Computed values

Task: estimate the r2SCAN+rVV10 result for α-quartz SiO2(0001) with 9.7 F per nm² and adsorbed WF6 (molecular adsorption, coverage 0.70 nm⁻²) (remark: not checked against measurements).
Answer: electronic adsorption energy ΔE_ads, exothermic negative -0.32 eV